Relaxed structures from a DFT study of Mn substituting for Al at the coincidence interface of Al-terminated θ-CuAl2(001) with Ti(0001)

They can include metastable forms and reference structures, such as a clean host or a free molecule. Learned potentials proposed many of the starting structures, and made any amorphous part.

A slab (Al59Cu30MnTi60, net moment 10.8 μB), relaxed in r2SCAN with the first 33 atoms held:
150
Lattice="6.0007 6.0007 0 -12.0015 6.0007 0 0 0 32.61" pbc="T T F"
Ti -7.492 8.605 13.248
Ti 0.922 6.165 13.272
Ti -0.301 1.353 13.446
Ti -3.84 4.972 13.382
Ti 3.599 5.186 13.503
Ti -0.138 8.637 13.491
Ti -2.746 9.723 13.536
Ti -0.957 4.064 13.693
Ti -9.323 6.45 13.74
Ti -4.796 7.582 13.754
Ti 1.766 3.114 14.02
Ti -6.548 5.341 14.112
Ti -2.065 6.854 14.126
Ti -3.009 1.9 14.181
Ti -5.499 10.45 14.173
Cu -2.578 4.207 15.581
Cu 0.561 7.338 15.555
Cu -8.02 9.751 15.587
Al -4.906 3.702 15.719
Cu -11.01 6.674 15.705
Al -6.831 7.6 15.739
Al 1.985 5.353 15.826
Al -0.518 2.738 15.978
Al -9.131 5.097 15.972
Al 4.624 6.164 15.962
Al -4.099 6.186 16.127
Cu -3.94 8.69 16.074
Al -1.425 8.85 16.081
Al -0.828 5.589 16.41
Cu -6.556 5.29 16.787
Al -9.556 8.259 16.788
Al -5.887 10.033 16.922
Al -3.26 1.994 16.977
Ti -2.15 5.583 6.496
Ti -7.034 4.195 6.623
Ti 2.476 6.779 6.649
Ti 1.298 1.802 6.702
Ti 0.706 4.709 6.694
Ti 5.411 5.877 6.684
Ti -7.882 7.081 6.692
Ti -3.025 8.299 6.705
Ti -5.913 8.978 6.737
Ti -3.988 3.597 6.791
Ti -1.342 2.507 7.039
Ti -9.729 4.928 7.021
Ti 3.449 3.722 7.108
Ti -0.164 7.313 7.093
Ti -4.891 6.174 7.16
Ti -5.764 3.295 8.896
Ti -1.036 4.471 8.864
Ti 3.782 5.666 8.859
Ti -6.857 5.79 8.934
Ti -3.253 2.195 9.022
Ti 1.502 3.342 8.954
Ti -9.433 6.827 8.95
Ti -2.109 6.993 8.965
Ti -4.589 8.092 8.998
Ti -5.669 10.605 8.951
Ti 1.14 6.02 9.185
Ti -7.257 8.429 9.25
Ti -2.457 9.676 9.191
Ti -0.116 1.259 9.264
Ti -3.658 4.853 9.349
Ti 3.293 3.898 11.038
Ti -0.284 7.497 10.979
Ti -1.502 2.715 11.234
Ti -9.888 5.05 11.233
Ti -5.096 6.323 11.203
Ti -6.717 4.166 11.437
Ti 2.921 6.586 11.381
Ti 0.68 4.221 11.47
Ti -1.819 5.38 11.461
Ti -7.74 6.628 11.468
Ti -10.27 7.713 11.486
Ti -5.464 8.985 11.486
Ti -6.549 11.444 11.509
Ti -4.185 3.031 11.552
Ti -2.936 7.878 11.587
Cu 3.396 4.489 17.816
Cu -5.54 7.425 17.82
Cu 0.263 1.406 17.889
Cu -2.706 4.446 17.912
Cu 0.32 7.388 17.906
Cu -2.447 10.135 17.982
Al -9.606 6.309 18.866
Al -7.69 8.318 18.949
Al -1.666 2.404 19.146
Al -4.699 3.417 19.118
Al 1.284 3.477 19.056
Al -3.661 6.41 19.103
Al 2.377 6.407 19.144
Al -4.55 9.357 19.108
Al -6.596 5.383 19.227
Al -0.648 5.378 19.172
Al -1.688 8.229 19.238
Al -6.547 11.335 19.168
Cu 3.373 4.38 20.225
Cu 0.383 1.39 20.255
Cu -8.645 4.408 20.324
Cu -2.672 4.399 20.313
Cu -5.664 7.436 20.27
Cu 0.375 7.394 20.324
Al -9.618 8.373 21.44
Al -6.615 9.442 21.449
Al -3.608 2.363 21.518
Al -6.602 3.441 21.53
Al -0.612 3.455 21.497
Al 1.291 5.348 21.491
Al -10.677 5.366 21.476
Al -4.711 5.364 21.49
Al -1.688 6.441 21.531
Al -7.718 6.472 21.501
Al 4.309 6.453 21.464
Al -3.598 8.344 21.526
Cu 3.342 4.413 22.635
Cu 0.349 1.393 22.656
Cu -8.665 4.405 22.708
Cu -2.665 4.412 22.718
Cu -5.658 7.404 22.672
Cu 0.351 7.402 22.738
Al 1.291 3.458 23.811
Al -6.593 5.353 23.849
Al 2.409 6.46 23.849
Al -6.608 11.336 23.826
Al -1.681 2.344 23.851
Al -4.692 3.437 23.919
Al -0.62 5.367 23.91
Al -9.6 6.47 23.871
Al -3.597 6.479 23.864
Al -7.686 8.393 23.855
Al -1.706 8.382 23.901
Al -4.732 9.46 23.856
Cu 0.391 1.402 25.11
Cu 3.323 4.437 25.074
Cu -5.634 7.399 25.105
Cu -2.646 4.401 25.19
Cu -8.658 4.458 25.16
Cu 0.353 7.413 25.219
Al -3.419 2.192 26.074
Al -0.562 3.434 26.112
Al -6.593 3.524 26.135
Al -4.741 5.343 26.103
Al 1.258 5.285 26.084
Al -7.711 6.549 26.082
Al -1.841 6.593 26.101
Al -9.568 8.396 26.091
Al -4.822 11.253 26.095
Al 4.437 6.328 26.19
Al -3.698 8.457 26.19
Mn -6.687 9.406 26.237

A slab (Al59Cu30MnTi60, net moment 10.7 μB), relaxed in r2SCAN with the first 33 atoms held:
150
Lattice="6.0007 6.0007 0 -12.0015 6.0007 0 0 0 32.61" pbc="T T F"
Ti -7.492 8.605 13.248
Ti 0.922 6.165 13.272
Ti -0.301 1.353 13.446
Ti -3.84 4.972 13.382
Ti 3.599 5.186 13.503
Ti -0.138 8.637 13.491
Ti -2.746 9.723 13.536
Ti -0.957 4.064 13.693
Ti -9.323 6.45 13.74
Ti -4.796 7.582 13.754
Ti 1.766 3.114 14.02
Ti -6.548 5.341 14.112
Ti -2.065 6.854 14.126
Ti -3.009 1.9 14.181
Ti -5.499 10.45 14.173
Cu -2.578 4.207 15.581
Cu 0.561 7.338 15.555
Cu -8.02 9.751 15.587
Al -4.906 3.702 15.719
Cu -11.01 6.674 15.705
Al -6.831 7.6 15.739
Al 1.985 5.353 15.826
Al -0.518 2.738 15.978
Al -9.131 5.097 15.972
Al 4.624 6.164 15.962
Al -4.099 6.186 16.127
Cu -3.94 8.69 16.074
Al -1.425 8.85 16.081
Al -0.828 5.589 16.41
Cu -6.556 5.29 16.787
Al -9.556 8.259 16.788
Al -5.887 10.033 16.922
Al -3.26 1.994 16.977
Ti -2.145 5.586 6.49
Ti -7.033 4.199 6.624
Ti 2.477 6.782 6.648
Ti 1.3 1.8 6.701
Ti 0.708 4.711 6.693
Ti 5.411 5.876 6.683
Ti -7.88 7.08 6.691
Ti -3.023 8.302 6.705
Ti -5.912 8.975 6.738
Ti -3.98 3.601 6.795
Ti -1.34 2.505 7.037
Ti -9.729 4.93 7.021
Ti 3.45 3.721 7.11
Ti -0.162 7.316 7.091
Ti -4.886 6.176 7.163
Ti -5.761 3.296 8.895
Ti -1.038 4.471 8.861
Ti 3.781 5.666 8.858
Ti -6.854 5.792 8.936
Ti -9.431 6.828 8.949
Ti -5.669 10.605 8.949
Ti -3.252 2.195 9.023
Ti 1.501 3.342 8.953
Ti -2.107 6.992 8.962
Ti -4.586 8.095 9.001
Ti 1.139 6.019 9.183
Ti -2.453 9.677 9.188
Ti -0.115 1.258 9.263
Ti -7.255 8.429 9.252
Ti -3.658 4.854 9.355
Ti 3.292 3.898 11.038
Ti -0.283 7.497 10.978
Ti -1.501 2.715 11.233
Ti -9.887 5.049 11.229
Ti -5.097 6.325 11.205
Ti -6.715 4.166 11.436
Ti 2.921 6.585 11.38
Ti 0.681 4.22 11.47
Ti -1.817 5.38 11.46
Ti -7.741 6.627 11.469
Ti -10.27 7.712 11.486
Ti -5.463 8.986 11.488
Ti -6.549 11.444 11.508
Ti -4.184 3.03 11.553
Ti -2.935 7.878 11.586
Cu 3.403 4.487 17.823
Cu -5.544 7.423 17.822
Cu 0.264 1.405 17.891
Cu -2.71 4.454 17.906
Cu 0.337 7.367 17.902
Cu -2.445 10.137 17.98
Al -9.611 6.31 18.862
Al -7.693 8.316 18.957
Al -1.662 2.406 19.141
Al -4.699 3.417 19.105
Al 1.297 3.469 19.067
Al -3.663 6.415 19.104
Al -4.551 9.357 19.102
Al -6.593 5.386 19.229
Al -0.637 5.364 19.166
Al 2.394 6.405 19.15
Al -1.682 8.228 19.221
Al -6.544 11.334 19.172
Cu 3.377 4.373 20.241
Cu 0.383 1.391 20.261
Cu -8.65 4.41 20.319
Cu -2.672 4.399 20.297
Cu -5.669 7.443 20.273
Cu 0.379 7.393 20.309
Al -3.598 2.358 21.5
Al -6.598 3.448 21.511
Al -0.605 3.461 21.486
Al 1.303 5.341 21.494
Al -10.675 5.375 21.475
Al -4.717 5.374 21.485
Al -1.687 6.442 21.507
Al 4.314 6.442 21.476
Al -7.716 6.473 21.496
Al -3.603 8.344 21.517
Al -9.617 8.375 21.463
Al -6.615 9.445 21.474
Cu 0.352 1.406 22.665
Cu -8.654 4.398 22.695
Cu -2.662 4.41 22.689
Cu 3.352 4.407 22.671
Cu -5.654 7.417 22.684
Cu 0.361 7.401 22.71
Al -1.711 2.351 23.837
Al -3.596 6.471 23.843
Al -6.603 11.36 23.848
Al 1.326 3.433 23.88
Al -4.735 3.487 23.863
Al -0.595 5.349 23.858
Al -6.643 5.409 23.89
Al -9.591 6.455 23.866
Al 2.403 6.451 23.858
Al -1.694 8.35 23.863
Al -7.699 8.352 23.874
Al -4.72 9.479 23.86
Cu 0.343 1.418 25.122
Cu -8.692 4.385 25.128
Cu -2.684 4.414 25.14
Cu 3.336 4.408 25.146
Cu -5.637 7.461 25.127
Cu 0.35 7.431 25.171
Al -3.527 2.294 26.072
Al -6.598 3.537 26.09
Al -0.6 3.489 26.087
Al 1.244 5.316 26.091
Al -10.712 5.372 26.141
Al -4.761 5.386 26.088
Al 4.311 6.45 26.117
Al -1.718 6.463 26.114
Al -9.516 8.258 26.113
Al -3.552 8.301 26.086
Al -6.582 9.514 26.128
Mn -7.656 6.409 26.257

A slab (Al59Cu30MnTi60, net moment 10.7 μB), relaxed in r2SCAN with the first 33 atoms held:
150
Lattice="6.0007 6.0007 0 -12.0015 6.0007 0 0 0 32.61" pbc="T T F"
Ti -7.492 8.605 13.248
Ti 0.922 6.165 13.272
Ti -0.301 1.353 13.446
Ti -3.84 4.972 13.382
Ti 3.599 5.186 13.503
Ti -0.138 8.637 13.491
Ti -2.746 9.723 13.536
Ti -0.957 4.064 13.693
Ti -9.323 6.45 13.74
Ti -4.796 7.582 13.754
Ti 1.766 3.114 14.02
Ti -6.548 5.341 14.112
Ti -2.065 6.854 14.126
Ti -3.009 1.9 14.181
Ti -5.499 10.45 14.173
Cu -2.578 4.207 15.581
Cu 0.561 7.338 15.555
Cu -8.02 9.751 15.587
Al -4.906 3.702 15.719
Cu -11.01 6.674 15.705
Al -6.831 7.6 15.739
Al 1.985 5.353 15.826
Al -0.518 2.738 15.978
Al -9.131 5.097 15.972
Al 4.624 6.164 15.962
Al -4.099 6.186 16.127
Cu -3.94 8.69 16.074
Al -1.425 8.85 16.081
Al -0.828 5.589 16.41
Cu -6.556 5.29 16.787
Al -9.556 8.259 16.788
Al -5.887 10.033 16.922
Al -3.26 1.994 16.977
Ti -2.145 5.585 6.492
Ti -7.032 4.197 6.625
Ti 2.478 6.782 6.649
Ti 1.3 1.8 6.703
Ti 0.709 4.71 6.694
Ti 5.412 5.876 6.682
Ti -7.881 7.08 6.691
Ti -3.023 8.3 6.704
Ti -5.911 8.975 6.739
Ti -3.982 3.6 6.793
Ti -1.339 2.505 7.039
Ti -9.728 4.929 7.023
Ti 3.451 3.721 7.11
Ti -0.16 7.315 7.093
Ti -4.886 6.176 7.162
Ti -5.76 3.296 8.896
Ti -1.035 4.471 8.862
Ti 3.783 5.667 8.858
Ti -6.854 5.791 8.935
Ti -3.251 2.195 9.023
Ti 1.503 3.342 8.954
Ti -9.43 6.828 8.951
Ti -2.107 6.993 8.963
Ti -4.585 8.094 9
Ti -5.669 10.604 8.951
Ti 1.141 6.019 9.184
Ti -2.453 9.676 9.19
Ti -0.113 1.257 9.265
Ti -7.254 8.428 9.252
Ti -3.656 4.854 9.353
Ti 3.294 3.898 11.037
Ti -0.282 7.497 10.978
Ti -1.5 2.716 11.232
Ti -9.886 5.05 11.229
Ti -5.096 6.324 11.203
Ti -6.714 4.165 11.437
Ti 2.923 6.586 11.381
Ti 0.682 4.221 11.471
Ti -1.816 5.381 11.461
Ti -7.739 6.627 11.469
Ti -10.267 7.713 11.487
Ti -5.462 8.986 11.488
Ti -6.548 11.444 11.509
Ti -4.183 3.03 11.553
Ti -2.934 7.878 11.587
Cu 3.402 4.481 17.828
Cu -5.545 7.424 17.824
Cu 0.262 1.408 17.895
Cu -2.718 4.453 17.904
Cu 0.333 7.373 17.898
Cu -2.447 10.136 17.978
Al -9.614 6.307 18.853
Al -7.697 8.313 18.962
Al -1.661 2.405 19.143
Al -4.705 3.42 19.107
Al 1.297 3.467 19.074
Al -3.667 6.412 19.109
Al 2.395 6.401 19.147
Al -4.554 9.358 19.102
Al -6.601 5.395 19.227
Al -0.643 5.366 19.161
Al -1.685 8.227 19.216
Al -6.549 11.336 19.173
Cu 3.378 4.374 20.25
Cu 0.384 1.388 20.27
Cu -8.652 4.416 20.314
Cu -2.671 4.398 20.296
Cu -5.67 7.445 20.276
Cu 0.381 7.389 20.301
Al -3.592 2.355 21.492
Al 2.377 2.381 21.475
Al -6.605 3.44 21.498
Al -0.607 3.455 21.496
Al 1.307 5.334 21.494
Al -10.684 5.371 21.473
Al -4.716 5.375 21.494
Al -1.695 6.449 21.504
Al 4.316 6.438 21.489
Al -7.72 6.482 21.5
Al -3.603 8.346 21.522
Al -6.617 9.446 21.481
Cu 0.344 1.403 22.685
Cu -8.663 4.408 22.683
Cu -2.675 4.416 22.684
Cu 3.351 4.411 22.691
Cu -5.661 7.407 22.691
Cu 0.356 7.393 22.689
Al -1.72 2.376 23.848
Al -0.589 5.337 23.841
Al -4.728 9.479 23.843
Al 1.323 3.429 23.881
Al -4.736 3.461 23.852
Al -6.612 5.353 23.856
Al 5.373 5.374 23.888
Al -9.601 6.476 23.853
Al -3.597 6.483 23.877
Al 2.406 6.455 23.859
Al -7.686 8.363 23.873
Al -1.673 8.386 23.885
Cu -8.683 4.443 25.108
Cu -2.658 4.462 25.123
Cu -5.615 7.423 25.149
Cu 0.384 7.381 25.117
Cu 0.341 1.416 25.169
Cu 3.354 4.409 25.193
Al -0.635 3.481 26.117
Al -4.807 5.269 26.099
Al 1.232 5.281 26.084
Al -1.688 6.517 26.096
Al 4.156 6.617 26.07
Al -9.47 8.228 26.091
Al -3.537 8.369 26.092
Al -6.564 9.474 26.128
Al -4.746 11.325 26.098
Al -3.697 2.486 26.187
Mn -6.659 3.409 26.238
Al -7.602 6.372 26.194
